Computed values

An O atom (bonded to 2 Ga and 1 Zn; 2.87 Å from the defect) at interstitial H (charge +1; as a hydroxyl; nearest metals Ga at 2.4 Å, Zn at 2.5 Å, Zn at 2.6 Å, Ga at 2.8 Å and Ga at 3.1 Å) in Ga-Zn-O in the amorphous phase (Ga:Zn at. ratio 2:1) was studied in HSE06 on r2SCAN geometries (remark: such values missed their lab check; a learned potential made the glass), where its quadrupole coupling C_Q of ¹⁷O equals 5.40 MHz. An O atom (bonded to 3 In at 2.09 to 2.14 Å) in amorphous In-Ga-Zn oxide (In:Ga:Zn = 2:1:3) (defect-free, quenched sample 6) was studied in HSE06 on r2SCAN geometries (remark: such values missed their lab check; a learned potential made the glass), where its quadrupole coupling C_Q of ¹⁷O equals 5.53 MHz. An O atom (bonded to 3 Ga; 3.72 Å from the defect) at an O vacancy (charge 0; the missing O was bonded to 3 Ga; nearest metals Ga at 1.4 Å, Ga at 1.5 Å, Ga at 2.3 Å, Ga at 3.3 Å and Ga at 3.3 Å) in amorphous Ga2O3 was studied in LAK on r2SCAN geometries (remark: such values missed their lab check; a learned potential made the glass), where its quadrupole coupling C_Q of ¹⁷O equals 6.51 MHz. Within LAK on r2SCAN geometries, an O atom (bonded to 3 Ga; 2.91 Å from the defect) at an O vacancy holding one H (charge +1; as H on metal; the missing O was bonded to 1 In, 2 Ga and 1 Zn; nearest metals Ga at 1.8 Å, Zn at 2.1 Å, Ga at 2.3 Å, In at 2.4 Å and Ga at 3.5 Å) in amorphous In-Ga-Zn-O (In:Ga:Zn = 1:4:1) (remark: such values missed their lab check; a learned potential made the glass) is found to have a quadrupole coupling C_Q of ¹⁷O of 6.10 MHz. Within LAK on r2SCAN geometries, an O atom (bonded to 1 In, 2 Ga and 1 Zn; 3.65 Å from the defect) at an O vacancy (charge +2; the missing O was bonded to 1 In and 2 Zn; nearest metals Zn at 2.0 Å, In at 2.0 Å, Zn at 2.1 Å, Ga at 3.5 Å and In at 3.7 Å) in amorphous In-Ga-Zn-O (In:Ga:Zn = 1:2:1) (remark: such values missed their lab check; a learned potential made the glass; includes a lasting rearrangement of the glass) is found to have a quadrupole coupling C_Q of ¹⁷O of -2.44 MHz. Within LAK on r2SCAN geometries, an O atom (bonded to 1 Ga and 2 Zn; to 1 Ga and 3 Zn without the defect; 2.71 Å from the defect) at an O vacancy (charge +2; the missing O was bonded to 2 Ga and 1 Zn; nearest metals Zn at 2.1 Å, Ga at 2.1 Å, Ga at 2.5 Å, Ga at 3.1 Å and Ga at 3.7 Å) in Ga-Zn-O in the amorphous phase (Ga:Zn at. ratio 1:1) (remark: such values missed their lab check; a learned potential made the glass; includes a lasting rearrangement of the glass) is found to have a quadrupole coupling C_Q of ¹⁷O of 4.12 MHz. Within HSE06 on r2SCAN geometries, an O atom (bonded to 4 In; 3.69 Å from the defect) at an O vacancy (charge +2; the missing O was bonded to 2 In and 1 Ga; nearest metals In at 2.0 Å, Ga at 2.1 Å, In at 2.7 Å, Zn at 3.1 Å and Ga at 3.1 Å) in amorphous In-Ga-Zn oxide (In:Ga:Zn = 4:1:1) (remark: such values missed their lab check; a learned potential made the glass) is found to have a quadrupole coupling C_Q of ¹⁷O of 3.21 MHz. An O atom (bonded to 1 In and 3 Zn; 3.83 Å from the defect) at interstitial H (charge +1; as a hydroxyl; nearest metals Zn at 2.3 Å, Ga at 2.6 Å, Ga at 2.7 Å, In at 2.9 Å and Zn at 2.9 Å) in amorphous In-Ga-Zn-O (In:Ga:Zn = 1:1:4) was studied in LAK on r2SCAN geometries (remark: such values missed their lab check; a learned potential made the glass; the sign means little, as η is near 1), where its quadrupole coupling C_Q of ¹⁷O equals -1.28 MHz. Within HSE06 on r2SCAN geometries, an O atom (bonded to 1 In and 2 Zn at 1.90 to 2.11 Å) in amorphous In-Ga-Zn-O (In:Ga:Zn = 1:3:6) (defect-free quenched configuration #8) (remark: such values missed their lab check; a learned potential made the glass) is found to have a quadrupole coupling C_Q of ¹⁷O of 5.38 MHz. Within LAK on r2SCAN geometries, an O atom (bonded to 2 In and 1 Zn; 3.31 Å from the defect) at an O vacancy holding one H (charge -1; as H on metal; the missing O was bonded to 4 In; nearest metals In at 1.7 Å, In at 2.4 Å, In at 2.4 Å, In at 2.8 Å and Zn at 3.4 Å) in In-Zn-O in the amorphous phase (In:Zn at. ratio 5:1) (remark: such values missed their lab check; a learned potential made the glass; metals trap two of the electrons, and in HSE06 such forms are almost never as stable as charge +1) is found to have a quadrupole coupling C_Q of ¹⁷O of 4.06 MHz. An O atom (bonded to 4 Zn; 2.72 Å from the defect) at interstitial H (charge -1; as H on metal; nearest metals Zn at 1.6 Å, In at 1.9 Å, Zn at 2.2 Å, In at 3.2 Å and In at 3.2 Å) in amorphous In-Zn oxide (In:Zn = 1:1) was studied in HSE06 on r2SCAN geometries (remark: such values missed their lab check; a learned potential made the glass; usually not the lowest form at this charge), where its quadrupole coupling C_Q of ¹⁷O equals 2.86 MHz. Within HSE06 on r2SCAN geometries, an O atom (bonded to 3 In and 1 Zn; 2.77 Å from the defect) at interstitial H (charge -1; as H on metal; nearest metals Zn at 1.6 Å, In at 2.0 Å, Zn at 2.4 Å, Zn at 2.6 Å and Zn at 3.2 Å) in amorphous In-Ga-Zn-O (In:Ga:Zn = 5:1:6) (remark: such values missed their lab check; a learned potential made the glass; usually not the lowest form at this charge; includes a lasting rearrangement of the glass) is found to have a quadrupole coupling C_Q of ¹⁷O of 3.05 MHz. An O atom (bonded to 3 In and 1 Ga; 3.69 Å from the defect) at interstitial H (charge -1; as H on metal; nearest metals In at 1.8 Å, Ga at 2.0 Å, Zn at 2.0 Å, Ga at 2.8 Å and Ga at 3.1 Å) in amorphous In-Ga-Zn-O (In:Ga:Zn = 3:2:1) was studied in r2SCAN (remark: such values missed their lab check; a learned potential made the glass; usually not the lowest form at this charge), where its quadrupole coupling C_Q of ¹⁷O equals -3.16 MHz and its field-gradient asymmetry η equals 0.73. An O atom (bonded to 1 In and 2 Ga at 1.84 to 2.11 Å) (the lower in coupling of 2 such) in In-Ga-O in the amorphous phase (In:Ga at. ratio 1:2) (defect-free quenched configuration #7) was studied in HSE06 on r2SCAN geometries (remark: such values missed their lab check; a learned potential made the glass), where its quadrupole coupling C_Q of ¹⁷O equals 4.18 MHz. Within LAK on r2SCAN geometries, an O atom (bonded to 3 In and 1 Zn; to 3 In without the defect; 2.70 Å from the defect) at interstitial H (charge -1; as H on metal; nearest metals In at 2.0 Å, In at 2.1 Å, In at 2.8 Å, In at 3.0 Å and Zn at 3.0 Å) in In-Zn-O in the amorphous phase (In:Zn at. ratio 2:1) (remark: such values missed their lab check; a learned potential made the glass; usually not the lowest form at this charge; includes a lasting rearrangement of the glass) is found to have a quadrupole coupling C_Q of ¹⁷O of 1.93 MHz. An O atom (bonded to 3 Ga; 3.15 Å from the defect) at interstitial H (charge +1; as a hydroxyl; nearest metals Ga at 2.4 Å, Ga at 2.5 Å, Ga at 2.5 Å, Zn at 3.0 Å and Ga at 3.1 Å) in Ga-Zn-O in the amorphous phase (Ga:Zn at. ratio 5:1) was studied in r2SCAN (remark: such values missed their lab check; a learned potential made the glass), where its quadrupole coupling C_Q of ¹⁷O equals 6.52 MHz and its field-gradient asymmetry η equals 0.51. An O atom (bonded to 1 Ga and 2 Zn; 3.11 Å from the defect) at interstitial H (charge -1; as H on metal; nearest metals Ga at 1.8 Å, Zn at 1.8 Å, Zn at 2.8 Å, In at 2.9 Å and Ga at 3.1 Å) in amorphous In-Ga-Zn-O (In:Ga:Zn = 1:3:2) was studied in LAK on r2SCAN geometries (remark: such values missed their lab check; a learned potential made the glass; usually not the lowest form at this charge), where its quadrupole coupling C_Q of ¹⁷O equals 4.80 MHz. An O atom (bonded to 1 Ga and 2 Zn; 3.35 Å from the defect) at interstitial H (charge -1; as a hydroxyl; nearest metals Ga at 2.3 Å, Ga at 2.4 Å, In at 2.8 Å, In at 2.8 Å and Zn at 2.9 Å) in amorphous In-Ga-Zn-O (In:Ga:Zn = 1:1:2) was studied in HSE06 on r2SCAN geometries (remark: such values missed their lab check; a learned potential made the glass; it may ionize in a larger cell; metals trap two of the electrons, and in HSE06 such forms are almost never as stable as charge +1; includes a lasting rearrangement of the glass), where its quadrupole coupling C_Q of ¹⁷O equals 4.77 MHz. Within HSE06 on r2SCAN geometries, an O atom (bonded to 3 Ga; 3.59 Å from the defect) at an O vacancy holding one H (charge -1; as H on metal; the missing O was bonded to 1 In and 2 Ga; nearest metals In at 1.9 Å, Ga at 2.0 Å, Ga at 2.8 Å, Ga at 3.5 Å and Ga at 3.6 Å) in amorphous In-Ga oxide (In:Ga = 1:5) (remark: such values missed their lab check; a learned potential made the glass; it may ionize in a larger cell; metals trap two of the electrons, and in HSE06 such forms are almost never as stable as charge +1) is found to have a quadrupole coupling C_Q of ¹⁷O of 5.45 MHz. An O atom (bonded to 4 Zn; 3.96 Å from the defect) at interstitial H (charge -1; as a hydroxyl; nearest metals Zn at 2.5 Å, In at 2.5 Å, Zn at 2.6 Å, In at 2.7 Å and Zn at 2.7 Å) in In-Zn-O in the amorphous phase (In:Zn at. ratio 1:3) was studied in LAK on r2SCAN geometries (remark: such values missed their lab check; a learned potential made the glass; it may ionize in a larger cell; metals trap two of the electrons, and in HSE06 such forms are almost never as stable as charge +1), where its quadrupole coupling C_Q of ¹⁷O equals -2.00 MHz. Within HSE06 on r2SCAN geometries, an O atom (bonded to 2 In and 1 Ga at 1.91 to 2.14 Å) in In-Ga-O in the amorphous phase (In:Ga at. ratio 2:1) (defect-free quenched configuration #7) (remark: such values missed their lab check; a learned potential made the glass) is found to have a quadrupole coupling C_Q of ¹⁷O of 5.13 MHz. An O atom (bonded to 1 Ga and 3 Zn; 3.35 Å from the defect) at interstitial H (charge -1; as a hydroxyl; nearest metals Zn at 2.4 Å, Zn at 2.4 Å, Zn at 2.4 Å, Zn at 2.7 Å and Ga at 2.9 Å) in Ga-Zn-O in the amorphous phase (Ga:Zn at. ratio 1:2) was studied in r2SCAN (remark: such values missed their lab check; a learned potential made the glass; it may ionize in a larger cell; metals trap two of the electrons, and in HSE06 such forms are almost never as stable as charge +1; includes a lasting rearrangement of the glass), where its quadrupole coupling C_Q of ¹⁷O equals -2.45 MHz and its field-gradient asymmetry η equals 0.56. An O atom (bonded to 2 In and 1 Ga at 1.83 to 2.17 Å) in In-Ga-O in the amorphous phase (In:Ga at. ratio 1:1) (defect-free quenched configuration #6) was studied in HSE06 on r2SCAN geometries (remark: such values missed their lab check; a learned potential made the glass), where its quadrupole coupling C_Q of ¹⁷O equals 5.37 MHz. An O atom (bonded to 2 In, 1 Ga and 1 Zn; 2.53 Å from the defect) at an O vacancy holding one H (charge -1; as H on metal; the missing O was bonded to 2 In and 2 Zn; nearest metals Zn at 1.7 Å, In at 1.9 Å, Zn at 2.2 Å, In at 2.4 Å and Zn at 3.3 Å) in amorphous In-Ga-Zn-O (In:Ga:Zn = 3:1:1) was studied in LAK on r2SCAN geometries (remark: such values missed their lab check; a learned potential made the glass; it may ionize in a larger cell; metals trap two of the electrons, and in HSE06 such forms are almost never as stable as charge +1), where its quadrupole coupling C_Q of ¹⁷O equals -1.23 MHz.